DFT results

Within r2SCAN+rVV10 with HSE06 band edges, Zn (0001) on top of YOF (0001) is found to have a Schottky barrier height for electrons of 2.85 eV.
Within r2SCAN+rVV10 with HSE06 band edges, a Cu3Au (100)/WO3 (001) Schottky contact (remark: this method failed a lab check: a barrier's change between two metals on one substrate) is found to have a Schottky barrier height for electrons of -0.821 eV and a Schottky barrier height for holes of 2.49 eV.
Within r2SCAN+rVV10 with HSE06 band edges, Cmcm ZrSi2(010) on Pnnm FeP2(101) (remark: this method failed a lab check: a barrier's change between two metals on one substrate) is found to have a Schottky barrier height for electrons of 0.874 eV and a Schottky barrier height for holes of 0.740 eV.
an Os (0001)/Sb2Se3 (100) Schottky contact was studied in r2SCAN+rVV10 with HSE06 band edges (remark: this method failed a lab check: a barrier's change between two metals on one substrate), where its Schottky barrier height for electrons equals 0.730 eV and its Schottky barrier height for holes equals 0.611 eV.
Within r2SCAN+rVV10 with HSE06 band edges, an Au (100)/Ag2ZnSiO4 (010) Schottky contact (remark: this method failed a lab check: a barrier's change between two metals on one substrate) is found to have a Schottky barrier height for electrons of 0.603 eV and a Schottky barrier height for holes of 1.57 eV.
CoSi on SiGe(110) was studied in r2SCAN with HSE06 band edges, where its Schottky barrier height for electrons equals 0.768 eV and its Schottky barrier height for holes equals 0.266 eV.
Within r2SCAN+rVV10 with HSE06 band edges, P4/mbm Mo3B2(110) on Cmc21 Si2N2O(010) (remark: this method failed a lab check: a barrier's change between two metals on one substrate) is found to have a Schottky barrier height for electrons of 3.70 eV and a Schottky barrier height for holes of 2.95 eV.
single-layer antimonene on a ZrN (100) electrode was studied in r2SCAN+rVV10 with HSE06 band edges (remark: the sheet didn't stay whole; this method failed a lab check: a barrier's change between two contacts, against spectra), where its Schottky barrier height for electrons equals 0.565 eV and its Schottky barrier height for holes equals 0.904 eV.
an Ag (100)/BaMoO4 (101) Schottky contact, lattice match 3 was studied in r2SCAN+rVV10 with HSE06 band edges (remark: this method failed a lab check: a barrier's change between two metals on one substrate), where its Schottky barrier height for electrons equals 1.59 eV and its Schottky barrier height for holes equals 3.94 eV.
Im-3m Ta(110) on P-3m1 Sm2O2Se(01-11) was studied in r2SCAN+rVV10 with HSE06 band edges (remark: this method failed a lab check: a barrier's change between two metals on one substrate; 4f levels left out), where its Schottky barrier height for electrons equals 0.475 eV and its Schottky barrier height for holes equals 2.50 eV.
P63/mmc PtSn(10-11) on Ibam Ba2ZnAs2(010) was studied in r2SCAN+rVV10 with HSE06 band edges (remark: this method failed a lab check: a barrier's change between two metals on one substrate), where its Schottky barrier height for electrons equals 0.331 eV and its Schottky barrier height for holes equals 0.786 eV.
Within r2SCAN+rVV10 with HSE06 band edges, single-layer PtTe2 on a Nb (110) electrode (remark: the sheet didn't stay whole; this method failed a lab check: a barrier's change between two contacts, against spectra) is found to have a Schottky barrier height for electrons of 1.04 eV and a Schottky barrier height for holes of -0.384 eV.